Computed values

LDA run on GaInSb2 (P3m1), neutral In vacancy, 36-atom cell finished: average outward breathing displacement of the defect's nearest neighbours = -0.488 Å, maximum atomic displacement in the host lattice = 0.539 Å